DFT results

formula & space group & system & functional & remark & result \\
\hline
CaPt2GaGe & #107 & - & r2SCAN & - & formation energy -0.8 eV atom⁻¹ \\
Hg2AsI2 & #2 & at a pressure of 2 GPa & r²SCAN+D3(BJ) & without LO-TO splitting & top zone-centre optical mode 253 cm^-1 \\